Computed values

Zn4SeS2Te (Cm) / PET-OMat-S (machine-learned potential) (remark: without LO-TO splitting) / highest optical phonon frequency at Γ: 281 cm⁻¹
ordered Sc₀.₅Al₀.₅N (R3m), +3% [0001] uniaxial strain, lateral dimensions fixed / DFT (PBEsol) / strain energy: 10.98 meV/atom / tension-positive uniaxial stress: 9.536 GPa
ScZr4Cu (P4/mmm) / HSE03 / N(E) within ~0.2 eV of E_F: 1.073 states/eV per atom
AgCuZnSiSe₄ (I4̄) / hybrid DFT (HSE06) / V/N: 22.9 Å³/atom
CdPbSe₂ (Pmc2₁) / DFT (LDA) / CBM effective mass: 0.43 m_e
Pb₂SnI₆ (C2/m) / r²SCAN+rVV10 / average nearest-neighbor distance at the 6-coordinate Pb site: 3.232 angstrom
RhAu₂Zn₄ (I4/mmm) / AM05 / N(E) within ~0.2 eV of E_F: 0.297 states/eV per atom
SrAgNiZn (R3m), fixed SrIrNiZn cell / DFT (PBEsol) / N(E) within ~0.2 eV of E_F: 0.472 states/eV per atom / average v_F: 4.859 10⁵ m/s / Drude ħω_p (rms average over x, y and z): 4.197 eV / unscreened plasma energy in the basal plane: 4.897 eV / Drude plasma energy ħω_p along the c axis: 2.213 eV / (ρλ)_avg over directions: 16.89 10⁻¹⁶ Ω m²
BaSrAuSb (F-43m) / DD-r²SCANH / theoretical band gap E_g: 1.02 eV
Na₂LiSe₃ (Cm) / DFT (r2SCAN) / CBM effective mass: 0.54 m_e
CdCN₂ (I4̄2d), (100) in-plane biaxial strain of -1.5% / hybrid DFT (HSE06) / theoretical minimum direct band gap: 4.151 eV / strain energy: 1.585 meV/atom / avg. in-plane stress (+ = tension): -0.984 GPa
PtZn₃ (P6̄m2) / DFT (r2SCAN) / intrinsic resistivity at 300 K: 9.1 μΩ cm
NaGaGeO₄ (I4̄) / DD-RSH-CAM / theoretical band gap E_g: 7.81 eV
ordered Mg₀.₅Cd₀.₅GeAs₂ (I4̄), at 1 gigapascals / DFT (r2SCAN) (remark: without LO-TO splitting) / highest optical phonon frequency at Γ: 301 cm⁻¹
TaPd₂In (P4/mmm) / OFR2 / V/N: 16.5 Å³/atom
AgCu (Pm-3m) / PBEsol+SOC / theoretical band gap E_g: 0.00 eV